Calculated properties

Q: What does r²SCAN on r²SCAN+rVV10 geometries give for a surface Co atom (bonded to H and 9 Co; level with the adsorbate-free surface's top heavy atom; one of 3 alike) beside reacted HBr (split into Br (on Co) and H (on Co)) on clean Co(0001) (areal coverage of 1.19 per square nanometer) (remark: other products may be lower)?
A: The Bader charge of Co (ground state) is 0.09 e, the Bader charge of Co (with the core hole, counting its charge) is -0.03 e, the local spin moment of Co (ground state) is 1.81 μB and the local spin moment of Co (with the core hole) is 0.49 μB.